Simulation summary

Calculations on initially bare Cu2O(111), after replacing 4.8 O per nm² by 2 Cl each (1.24 nm² cell) with r²SCAN+rVV10 (remark: a rebuilt layer, which a real surface needn't reach) yield an average Bader charge on added Cl atoms coordinated to 2 Cu of -0.53 e and an average Cl–Cu bond length of added Cl bonded to 2 Cu of 2.141 Å.
Calculations on initially clean Ta(110) after adsorption of 19.6 Cl atoms per nm² (0.92 nm² surface cell) with r²SCAN+rVV10 (remark: a rebuilt layer, which a real surface needn't reach) yield an average Bader charge on added Cl atoms coordinated to 1 Ta of -0.50 e and an average Cl–Ta bond length of added Cl bonded to 1 Ta of 2.277 Å.
With r²SCAN+rVV10, we obtain for initially clean NiSi(010) (Pnma setting, b the shortest axis) after adsorption of 10.6 N/nm² (1.13 nm² surface cell) (remark: a rebuilt layer, which a real surface needn't reach; the starting surface has a lower form) a mean QTAIM charge of added N bound to 1 Ni and 3 Si of -2.29 e, a mean N-Ni bond length for added N bonded to 1 Ni and 3 Si of 2.245 Å and a N–Si bond length averaged over added N with 1 Ni and 3 Si neighbours of 1.776 Å.
Calculations on initially clean Rh(111) after adsorption of 1.3 I atoms per nm² (0.75 nm² surface cell) with r²SCAN+rVV10 (remark: its electronic state is in doubt; r2SCAN+rVV10's magnetism here may be an artefact) yield an average Bader partial charge on added I in an fcc hollow with 3-fold Rh coordination of -0.07 e and an average I-Rh bond length for added I at an fcc hollow site bonded to 3 Rh of 2.656 Å.
Calculations on hydroxylated monoclinic ZrO₂ (001) surface with 7.5 bridging OH/nm², after uptake of 1.9 HCl/nm² (1.07 nm² surface cell) with r²SCAN+rVV10 yield an average Bader charge on added H atoms coordinated to 1 O of 0.62 e and an average H–O bond length of added H bonded to 1 O of 0.967 Å.
Calculations on initially bare HfN(100), after adsorbing 7.4 F per nm² (0.81 nm² cell) with r²SCAN+rVV10 (remark: r2SCAN+rVV10's magnetism here may be an artefact) yield an average Bader charge on added F atoms coordinated to 1 Hf of -0.68 e and an average F–Hf bond length of added F bonded to 1 Hf of 1.886 Å.
With r²SCAN+rVV10, we obtain for initially clean Ru(101̄0) after adsorption of 13.1 I atoms per nm² (0.92 nm² surface cell) (remark: a rebuilt layer, which a real surface needn't reach; its electronic state is in doubt; r2SCAN+rVV10's magnetism here may be an artefact) an average Bader charge on added I atoms coordinated to 3 Ru of -0.06 e and an average I–Ru bond length of added I bonded to 3 Ru of 2.701 Å.
With r²SCAN+rVV10, we obtain for hexagonal La₂O₃(0001), clean at the outset, after O→F exchange of 3.3 O per nm² with 2 F per O removed (1.20 nm² surface cell) (remark: a rebuilt layer, which a real surface needn't reach) an average Bader charge on added F atoms coordinated to 3 La of -0.84 e and an average F–La bond length of added F bonded to 3 La of 2.537 Å.